DFT results

Crystal, Space group, Case, Functional, Remark, Result
NiAg5In4, C2/m, +1.2% biaxial strain in the (001) plane, r2SCAN, -, DOS within ~0.2 eV of E_F 0.419 states/eV per atom; mean in-plane normal stress in the tension-positive convention 1.095 GPa
Ni2SnSb, P-6m2, -, MS1, -, DOS within ~0.2 eV of E_F 0.466 states/eV per atom; mean carrier speed at the Fermi energy 6.946 10⁵ m/s
YRh2P2, "P4/nmm, tetragonal", -, TPSS, -, DOS within ~0.2 eV of E_F 0.490 states/eV per atom
BaPb2, "P6/mmm, hexagonal", -, r2SCAN, -, DOS within ~0.2 eV of E_F 0.570 states/eV per atom; mean carrier speed at the Fermi energy 6.100 10⁵ m/s
Cr4Ru, I4/m, -1% biaxial strain in the (100) plane, r2SCAN, -, DOS within ~0.2 eV of E_F 1.072 states/eV per atom; E_strain 3.372 meV atom⁻¹; mean in-plane normal stress in the tension-positive convention -4.682 GPa
Sc4AsSb2Bi, P2/m, -, MS-B86bl, -, DOS within ~0.2 eV of E_F 0.165 states/eV per atom
Cu3Ni2, P-3m1, -, rSCAN, -, DOS within ~0.2 eV of E_F 1.027 states/eV per atom
Ta3NbRu4, "I4/mmm, tetragonal", -, revTPSS, -, DOS within ~0.2 eV of E_F 0.817 states/eV per atom
ZnAsP, "R3m, rhombohedral", -, LDA, -, DOS within ~0.2 eV of E_F 0.301 states/eV per atom; mean carrier speed at the Fermi energy 10.04 10⁵ m/s
Ga3Ge2, "R-3m, rhombohedral", lattice fixed to that of Ga3Sn2, PBEsol, -, DOS within ~0.2 eV of E_F 0.510 states/eV per atom
TiTlBr6, "R-3, rhombohedral", lattice fixed to that of TiInBr6, HSE06, -, DOS within ~0.2 eV of E_F 0.333 states/eV per atom
HfTiCu, "Cmmm, orthorhombic", -, r2SCAN, -, DOS within ~0.2 eV of E_F 0.485 states/eV per atom; arithmetic mean of the Voigt and Reuss shear moduli 58.27 GPa; E_Hill 151.8 GPa; Poisson's ratio from the Hill-averaged bulk and shear moduli 0.302; polycrystalline longitudinal sound velocity 4.660 km s⁻¹; shear sound speed (polycrystalline) 2.479 km s⁻¹
Ir3PtAl4, "P2/m, monoclinic", -, LDA (VWN), -, DOS within ~0.2 eV of E_F 0.348 states/eV per atom
Sc2C, "P-3m1, trigonal", at 8 gigapascals, HISS, -, DOS within ~0.2 eV of E_F 0.395 states/eV per atom; mean carrier speed at the Fermi energy 2.895 10⁵ m/s
TiPd2Ag4, "C2/m, monoclinic", at 20 gigapascals, LDA, -, DOS within ~0.2 eV of E_F 0.453 states/eV per atom
HfZrV2N4, R3m, -, r2SCAN, -, DOS within ~0.2 eV of E_F 0.570 states/eV per atom
V2CoNi2Si4, "P3m1, trigonal", -, LDA, -, DOS within ~0.2 eV of E_F 0.638 states/eV per atom; spin polarization around the Fermi energy 39.78 %; maximum site-projected spin moment 0.483 μ_B
La3Mg4Y, "P4/mmm, tetragonal", lattice fixed to that of Sr3Mg4Y, r2SCAN, -, DOS within ~0.2 eV of E_F 1.269 states/eV per atom; arithmetic mean of the Voigt and Reuss shear moduli 15.28 GPa; E_Hill 37.51 GPa; stiffness matrix element C11 31.32 GPa; stiffness matrix element C12 20.30 GPa; stiffness matrix element C13 18.00 GPa
Ge3S2Te4, "P3m1, trigonal", -1% equibiaxial strain in (0001), rev-vdW-DF2, -, DOS within ~0.2 eV of E_F 0.712 states/eV per atom; E_strain 1.804 meV atom⁻¹; mean in-plane normal stress in the tension-positive convention -1.109 GPa
Co5Au, "Cmmm, orthorhombic", -, mBEEF, -, DOS within ~0.2 eV of E_F 0.804 states/eV per atom; spin polarization around the Fermi energy -68.19 %; maximum site-projected spin moment 1.885 μ_B
BaCaN4, "C2, monoclinic", under +4.5% shear between [001] and [010], WC, -, DOS within ~0.2 eV of E_F 0.441 states/eV per atom
YCu3P2, "P-3m1, trigonal", -, HSE06, -, DOS within ~0.2 eV of E_F 0.031 states/eV per atom; arithmetic mean of the Voigt and Reuss shear moduli 39.05 GPa; E_Hill 105.1 GPa; stiffness matrix element C11 222.0 GPa; stiffness matrix element C12 82.09 GPa; stiffness matrix element C13 65.77 GPa
SrIr2Si2, "I4/mmm, tetragonal", +1.5% strain applied along the [100] axis, r2SCAN, -, DOS within ~0.2 eV of E_F 0.243 states/eV per atom; E_strain 3.023 meV atom⁻¹; axial stress under uniaxial loading (tensile positive) 3.618 GPa
ScMnGe, "P4/nmm, tetragonal", -, PBEsol, -, DOS within ~0.2 eV of E_F 0.678 states/eV per atom; spin polarization around the Fermi energy -17.83 %; maximum site-projected spin moment 2.125 μ_B; MAE (positive for easy axis) 0.140 meV atom⁻¹; magnetocrystalline anisotropy energy per unit volume (positive values favor an easy axis) 1.393 MJ/m³; local orbital moment on the most magnetic species 0.015 μ_B
PbRhO3, "P63/mmc, hexagonal", lattice fixed to that of BaRhO3, MS-B86bl, -, DOS within ~0.2 eV of E_F 0.531 states/eV per atom
Si5CSn4, R3m, -, LDA, -, DOS within ~0.2 eV of E_F 0.079 states/eV per atom
Zr2Sn, "I4/mcm, tetragonal", -, OFR2, -, DOS within ~0.2 eV of E_F 0.505 states/eV per atom
Sr2Cu2Al, "R-3m, rhombohedral", -, HSE06, -, DOS within ~0.2 eV of E_F 0.510 states/eV per atom
HfRh6Ga, "P4/mmm, tetragonal", -, PBEsol, -, DOS within ~0.2 eV of E_F 0.825 states/eV per atom
NaRhBr6, "R-3, rhombohedral", -, PBEsol, "doubtful: the cells may be in different spin or electronic states, so their differences needn't come from the stated change", DOS within ~0.2 eV of E_F 0.832 states/eV per atom
anti-ThCr2Si2-type Gd2BiO2, -, -, HSE12s, -, DOS within ~0.2 eV of E_F 0.108 states/eV per atom; spin polarization around the Fermi energy -1.75 %; maximum site-projected spin moment 6.956 μ_B
PdAl2, "Fm-3m, cubic", -, vdW-DF3-opt1, -, DOS within ~0.2 eV of E_F 0.384 states/eV per atom; mean carrier speed at the Fermi energy 10.64 10⁵ m/s; arithmetic mean of the Voigt and Reuss shear moduli 35.16 GPa; E_Hill 95.83 GPa; stiffness matrix element C11 156.1 GPa; stiffness matrix element C12 96.39 GPa